{"formula": "the third transition state in the aqueous cleavage of the Ge-O bond of Ge(SiH3)3-OH (a cluster model of SiGe) by F⁻", "case": "3 further explicit waters, etchant at 1 mol/L, associative path; at this point: Ge-O breaks and H transfer", "xc": "B3LYP-D4/C-PCM", "distance between the central Ge and the leaving O [angstrom]": 2.533, "imaginary frequency magnitude [1/cm]": 902}
{"formula": "triclinic Ge4 S1 Se3", "sg": "P1̄", "case": "Pd at an interstitial site, an ordered alloy", "xc": "DFT-HSE06", "remark": "a lower state may be missing; less sure for a partly filled d or f shell; a charge may not be stable; this method missed its lab check", "(2+/1+) double donor level above the valence band [eV]": 0.23, "(2+/1+) double donor level below the conduction band [eV]": 1.24, "(1+/0) donor level above the valence band [eV]": 0.33, "(1+/0) donor level below the conduction band [eV]": 1.14}
{"formula": "β-gallia", "sg": "C2/m", "case": "Ca-for-Ga substitution complexed with a Cl-for-O substitution, charge +2, spin 1, on the Ga site with 4 O at a mean 1.84 Å and the O site with 3 Ga at a mean 1.91 Å, about C1 symmetry, nucleus: Ca with 6 O at 2.11 to 2.58 Å and 1 Cl at 2.60 Å, part of the defect, 2.18 Å from the atom with the most spin", "xc": "PBEsol on HSE06 geometries", "remark": "the isotropic part lacks core polarization", "⁴³Ca Fermi-contact hyperfine constant [MHz]": -2.57, "anisotropic ⁴³Ca hyperfine constant b (A∥ = a + 2b) [MHz]": -1.78}
{"formula": "monoclinic HfO2", "sg": "P21/c", "case": "Ti on Hf's site next to interstitial F, charge -2, spin 1/2, about C1 symmetry, nucleus: Hf with 7 O at 2.06 to 2.24 Å, 3.37 Å from the atom with the most spin", "xc": "DD-PBE0 on HSE06 geometries", "spin-up minus spin-down electron count in the atom's Voronoi cell [electrons]": 0.003}
{"formula": "HfZrO4", "sg": "P21", "case": "interstitial Li, an ordered alloy", "xc": "DFT-r2SCAN", "remark": "a lower state may be missing", "N_unpaired (q = +1)": 0.0, "N_unpaired (q = 0)": 1}
{"formula": "fluorine incorporated interstitially at the coincidence phase boundary between (001)-oriented TiSi₂ in the C54 structure and N-terminated, (111)-oriented TiN", "case": "one solute atom per 1.38 nm², matched at 7:19 surface cells, rotated by 4.2°, TiN strained by -3.1% and -3.6%, with a the shortest axis and c the longest", "xc": "DFT-PBEsol", "remark": "the same calculation in r2SCAN missed its lab check; an idealized interface, with no sites tried inside the TiN; on the faces it's nearly two separate defects; the fracture surfaces are metastable; may depend strongly on the coverage; the conductor would break within itself first", "solute-induced change in the work of separation per solute atom in the Rice-Wang model, solute on the TiSi₂ side after fracture (negative = embrittling) [eV]": -2.61}
{"formula": "amorphous In-Ga-Zn oxide (In:Ga:Zn = 1:2:1)", "case": "O atom (bonded to 2 Ga and 1 Zn; 3.32 Å from the defect) at interstitial H (charge -1; as H on metal; nearest metals Ga at 1.6 Å, Ga at 2.7 Å, Ga at 2.9 Å, Zn at 3.2 Å and Zn at 3.4 Å)", "xc": "LAK on r²SCAN geometries", "remark": "such values missed their lab check; a learned potential made the glass; usually not the lowest form at this charge", "oxygen-17 quadrupolar coupling C_Q [MHz]": 4.86}
{"formula": "the aqueous cleavage of the Si-Ge bond of Si(OH)3-GeH3 (a cluster model of SiGe) by water (helped by H3PO4)", "case": "3 further explicit waters, etchant at 1 mol/L, associative path", "xc": "ωB97M-V/SMD//B3LYP-D4", "remark": "this method missed its lab check; ωB97M-V's barriers for Ge and SiGe are far above those from measured etch rates", "gas-phase electronic term ΔE‡_gas of the Gibbs energy of activation at 25 °C [kJ/mol]": -3.4, "implicit-solvent correction to the activation free energy at 25 °C [kJ/mol]": 30.1, "ΔZPE‡ at 25 °C [kJ/mol]": 5.5, "finite-temperature enthalpy correction to the Gibbs free energy barrier (without ZPVE) at 25 °C [kJ/mol]": -3.1, "entropic contribution (−TΔS‡) to the Gibbs free energy of activation at 25 °C [kJ/mol]": 60.6}
{"formula": "interstitial C near the interface of SiO2 on 4H-SiC(1-100)", "case": "1.0 Å into the amorphous SiO2 from interface 2, bonded to 1 C + 3 Si at charge +2, bonded to 1 C + 2 Si at charge -2", "xc": "DFT-HSE06", "remark": "one site in one model; its depth differs with its charge", "total spin moment in charge state -2 [μB]": 0.00, "length of the shortest bond formed by the C atom, with C, in the -2 charge state [angstrom]": 1.360, "partial charge of the carbon atom from intrinsic atomic orbitals, charge state -2 [e]": -0.68}
{"formula": "reaction MoCp(CO)2(NO)* → Mo(cyclo[CCHCHCHCH])(CO)2(NO)* + H* on Mo(110) precovered with 9.1 CO per nm²", "case": "1.75 nm² cell", "xc": "harmonic transition-state theory on optB88-vdW//rev-vdW-DF2", "remark": "the same calculation in rev-vdW-DF2 missed its lab check on clean surfaces' barriers; the barrier may be too high, as the path starts above the reactants' lowest state; the layer rearranges into a higher form than its reference, and a lower one may exist; any barrier to entering the layer is left out; may be too fast, as any rise to the separated fragments isn't counted", "log10 of the probability of reaction per impinging gas molecule at 300 °C, provided the layer does not block it": 0.0}
{"formula": "cubic platinum", "sg": "Fm3̄m", "case": "single B-step kink (close-packed step, triangular microfacet) on (111), unreconstructed, from the vicinal (9 11 5) surface with kinks 6.9 Å apart and terraces 8.0 Å wide, mean over the Pt atoms with 11 neighbours within 3.32 Å", "xc": "DFT-PBEsol", "displacement Δz from the ideal bulk site along the outward normal of the vicinal surface [angstrom]": 0.11, "mean bond strain with respect to the bulk crystal [%]": 0.3, "centroid of the occupied d-projected DOS with respect to EF [eV]": -3.12}
{"formula": "cubic magnesia", "sg": "Fm3̄m", "case": "Cu-for-Mg substitution, neutral, 1 unpaired electron, 1e20 defects/cm³, 300 K, relaxation-time approximation", "xc": "HSE06 (partly with r²SCAN force constants) + T-matrix and Boltzmann transport", "remark": "the same calculation in r2SCAN missed its lab check; leaves out scattering by the defect's spin or reorientation; from a small supercell, whose images affect the defect strongly", "frequency at which the cumulative κL reaches 50% of its total [THz]": 7.0, "phonon mean-free-path threshold below which 50% of heat conduction occurs [nm]": 25}
{"formula": "reaction Rh(EtCp)(chd)* + O* → Rh(cyclo[C(CHCH3)CHCHCHCH])(chd)* + OH* on Rh(211) precovered with 7.9 O per nm²", "case": "1.78 nm² cell, chd: 1,3-cyclohexadiene", "xc": "RPBE//rev-vdW-DF2", "remark": "the layer rearranges into a higher form than its reference, and a lower one may exist; an adsorbate's ring lies on the surface, and has nearly left its metal", "barrier height from the separately adsorbed reactants [eV]": 1.00}
{"formula": "Q³ α-cristobalite SiO₂(101) surface (4.9 SiOH nm⁻²)", "case": "band of the O-H stretch of OH bonded to Si (the lower in wavenumber of 2 such; 2 modes per cell) at the reacting site after the step O-HfCl3* + Me2NNH2 → O-HfCl2(NHNMe2)* + HCl (earlier: HfCl4 binds at O-H and loses Cl as HCl), 1.6 nm² cell", "xc": "DFT-PBEsol", "remark": "not checked against measurements; the product may have lower forms; rough, from few k-points", "IIR per cell (in-plane, x + y) [km/mol]": 480}
{"formula": "CuCl(110)", "case": "ligand transfer Cl* + Htfac → tfac* + HCl (tfac = trifluoroacetylacetonate), which hands tfac to a top Cu atom (originally bonded to 3 Cl), 1.60 nm² cell", "xc": "rev-vdW-DF2//r²SCAN+rVV10", "remark": "not checked against measurements; includes a rearrangement after desorption; the whole slab distorted, so it may not be the real surface", "reaction energy of the product desorption step [eV]": -0.52}
{"formula": "Cu2Al3", "sg": "P-3m1", "case": "randomly placed Cu vacancies, 6.0 per 100 lattice sites, or 15% of the Cu sites", "xc": "DFT-PBEsol", "volumetric mass density [g cm⁻³]": 4.43, "volume dilatation referred to a perfect lattice of as many sites (uncertain by no less than 0.5 percentage points) [%]": -2.5}
{"formula": "antipolar orthorhombic (Pbca) Hf0.5Zr0.5O2", "case": "clamped to the polar phase's (011) plane at -3% biaxial strain, in its own lowest orientation, one quasi-random Hf16Zr16O64 cell", "xc": "DFT-r2SCAN", "remark": "not checked against measurements", "shortest pseudocubic lattice parameter [angstrom]": 5.035, "intermediate edge length of the pseudocubic cell [angstrom]": 5.066, "length of the longest pseudocubic cell edge [angstrom]": 5.109}
{"formula": "cubic platinum dialuminide", "sg": "Fm3̄m", "case": "fluorite-type structure, in uniaxial strain normal to (100), lateral lattice held", "xc": "DFT-PBEsol", "remark": "past the first instability in r2SCAN", "true stress in tension at 27% strain [GPa]": 27.1, "true stress in tension at 30% strain [GPa]": 28.4, "true stress in tension at 33% strain [GPa]": 29.5, "true stress in tension at 36% strain [GPa]": 30.4, "true stress in tension at 39% strain [GPa]": 30.9, "true stress in tension at 42% strain [GPa]": 31.3}
{"formula": "ZB gallium(III) arsenide", "case": "Be-for-Ga substitution complexed with an As monovacancy, in its lowest form at each charge", "xc": "DFT-HSE06", "relaxation volume ΔV_rel of the 0 charge state [Å³]": -18.9, "minimum dE_f/dε over defect orientations for biaxial tensile strain in the (001) plane, charge state 0 [meV/%]": 68, "biaxial strain coefficient of the defect formation energy ((001) plane, tensile positive), highest value over all orientations, charge state 0 [meV/%]": 157, "minimum ∂E_form/∂ε over orientations, uniaxial tension along [110] with lateral relaxation, charge state 0 [meV/%]": 10, "rate of change of the formation energy with uniaxial-stress tensile strain along [110], q = 0, highest value over orientations [meV/%]": 143}
{"formula": "zircon (ZrSiO₄)", "case": "F-for-O substitution complexed with a Si monovacancy, charge -3, atom: O with 2 Zr at 1.93 to 1.99 Å, 1.8 Å from the defect", "xc": "PBEsol ΔSCF on r²SCAN geometries", "remark": "such values missed their lab check", "O 1s core-electron binding energy shift (ΔCEBE) relative to the pristine lattice [eV]": -2.70}
{"formula": "cubic rhodium aluminide", "sg": "Pm3̄m", "case": "Cd diffusion via vacancies, on Rh's site, paired with a vacancy of Rh", "xc": "RPBE on r²SCAN geometries", "remark": "the same calculation in r2SCAN missed its lab check; may not be converged with the cell's size; an upper bound", "activation energy of diffusion at a fixed vacancy concentration [eV]": 2.91}
{"formula": "amorphous ternary oxide containing indium and zinc in a mole ratio of 2 to 1", "case": "mean spectrum of 8 random O atoms, defect-free, quenched sample 5, 1 eV broadening, energy scale calibrated to ZnO's measured peak", "xc": "r²SCAN with a full core hole", "remark": "not checked against measurements; a learned potential made the glass", "σ_peak of the O K-edge absorption (single peak) [Mb]": 0.87}
{"formula": "diamond cubic Si", "sg": "Fd-3m", "case": "Sn on Si's site next to Te on Si's site, in its lowest form at each charge", "xc": "DFT-HSE06", "remark": "a charge isn't stable at this strain", "Ev-referenced +1/0 charge-state transition energy at +2% biaxial strain in the (001) plane, most favourable orientation [eV]": 0.839}
{"formula": "H₂O₂-induced Zr–N bond breaking without O–O dissociation at an oxidized zirconium nitride surface in water (cluster model: Zr(OH)₃-NHZr(OH)₃)", "case": "3 further explicit waters, etchant at 1 mol/L, a path on which the metal first binds the new group", "xc": "LC-ωPBE-D3(BJ)/SMD//B3LYP-D4", "remark": "this method missed its lab check; includes the metal's uptake of water; the metal may hold too few waters; forms with a further bridge, which can be much lower, were left out", "ΔG‡ of TS4 measured from the separated reactants at 25 °C (Zr–N scission and H transfer) [kJ/mol]": -108.6, "G_rel of the product complex (25 °C, reference: infinitely separated reactants) [kJ/mol]": -215.9}
{"formula": "amorphous ternary oxide containing indium and gallium in a mole ratio of 1 to 5", "case": "O atom (bonded to 2 In and 1 Ga; 3.54 Å from the defect) at an O vacancy holding one H (charge -1; as H on metal; the missing O was bonded to 1 In and 2 Ga; nearest metals Ga at 1.3 Å, Ga at 2.0 Å, In at 2.2 Å, Ga at 3.5 Å and Ga at 3.6 Å)", "xc": "DFT-r2SCAN", "remark": "not checked against measurements; a learned potential made the glass; metals trap two of the electrons, and in HSE06 such forms are almost never as stable as charge +1; without the cell's charged background, about 0.2 eV higher per unit of positive charge; with the core hole its sign may differ", "O 1s BE shift (initial state only) vs. mean O BE of the defect-free film [eV]": -1.18, "defect-induced initial-state shift in the O 1s binding energy of the same atom [eV]": -0.28}
{"formula": "Cu", "sg": "Fm-3m", "case": "cleavage through a sheet of interstitial H in the (100) plane, 3.92 H per nm² or 1 per 4 primitive cells of the plane, neutral cell, cut between atomic planes 1.79 Å apart", "xc": "PBEsol on rescaled r²SCAN geometries", "change in relaxed work of separation per H atom (bulk-to-surface segregation energy, negative if embrittling) [eV]": -0.63, "change in relaxed work of separation ΔW_sep/W_sep,0 relative to the pure crystal [%]": -10.8}
{"formula": "ZnSe (F-43m) with Na on 6.25% of the Zn sites (1.4×10²¹ cm⁻³)", "case": "periodic array of neutral dopants, at the undoped r2SCAN lattice, no spin-orbit coupling", "xc": "TASK on r²SCAN geometries", "remark": "the same calculation in HSE06 missed its lab check", "theoretical Eg(doped) − Eg(undoped), taken between host-like band edges [eV]": 0.122}
{"formula": "anatase (titania)", "case": "Mn-for-Ti substitution, net spin 3 μB at charge 0 and 4 μB at charge -1", "xc": "DFT-r2SCAN", "remark": "this method missed its lab check", "(0/1-) acceptor level above the valence band [eV]": 2.13, "(0/1-) acceptor level below the conduction band [eV]": 0.40}
{"formula": "gaseous RhOF", "case": "name: fluorooxorhodium", "xc": "binary-encounter-Bethe (BEB) theory on G0W0 levels//ωB97X-D3(BJ)", "remark": "not checked against measurements", "peak value of the total electron ionisation cross-section Q_ion [Å²]": 8.47, "electron energy at which the ionization cross section peaks [eV]": 95}
{"formula": "cubic intermetallic Al₂Ca", "sg": "Fd3̄m", "case": "one extra Ca atom, having taken the site of one Al, which it pushed off", "xc": "RPBE + dilute-defect thermodynamics", "remark": "not checked against measurements", "low-temperature effective formation energy at exact stoichiometry [eV]": 3.98}
{"formula": "reaction SiH3CH3* → CH3* + SiH3* on Si-terminated tetragonal MoSi2(112) precovered with 6.5 CH3 per nm²", "case": "1.24 nm² cell", "xc": "r²SCAN+rVV10//rev-vdW-DF2", "remark": "the same calculation in rev-vdW-DF2 missed its lab check on clean surfaces' barriers; the layer has a lower arrangement that the search missed; the barrier may be far too high, as the path may not begin at the reactant's lowest pose; the surface itself rearranges; counts from the reactant's rearranged layer; the top may be too high, as its layer is in a higher form than the reactant's; may include a further rebuilding of the surface", "transition-state energy referenced to the vapor-phase reactant [eV]": 2.77, "coverage-induced shift of the transition-state energy from its clean-surface value, both relative to the gas phase [eV]": 1.83}
{"formula": "tetragonal intermetallic Al₃Hf", "sg": "I4/mmm", "case": "freestanding nanowire (growth direction [110], diameter 0.48 nm), D022 structure, 6 atoms per repeat, as Al4Hf2, 300 K, current along the wire", "xc": "DFT-r2SCAN", "remark": "not checked against measurements; partly reconstructed from the ideal cut; magnetic here, unlike the bulk, perhaps spuriously; another spin state competes", "ballistic conductance [G₀]": 1.15, "ballistic conductance per unit cross-sectional area [×10¹⁵ S/m²]": 0.483, "ballistic conductance per unit area relative to bulk": 1.04, "σ/σ_bulk in the constant relaxation time approximation with τ = τ_bulk": 0.592, "G↑/(G↑ + G↓) in the ballistic limit (↑ = majority spin) [%]": 44}